formula; space group; case; functional; average N–Ga bond length (4 bonds of the defect N, 64-site supercell, single k-point) [Å]
zinc-blende GaAs; F-43m; N on As's site next to Se on As's site, charge +1, Cs symmetry; RPBE at r2SCAN's lattice; 2.079